Computed values

monoclinic Ge2STe (#8), (010) facet, 8.0 Å film / DFT-LDA (remark: doubtful: it includes the strain energy of another functional's geometry) / surface energy γ 0.4 J m⁻²